First-principles data

formula; symmetry; method; calculated band gap Eg [eV]
W3CuAl2; P2/m; HSE06; 0.00